Q: What does r2SCAN+SOC give for the (10-11) facet of Ti<sub>2</sub>Pt<sub>3</sub>Zn<sub>2</sub> in R-3m (11.2 Å film)?
A: The near-Fermi-level density of states (DOS, window half-width ≈ 0.2 eV) is 0.512 states/eV per atom.